First-principles data

Task: estimate the DFT-HSE06 result for NiCu3O6 (Cmmm).
Answer: net magnetic moment μ 0.50 μ_B/atom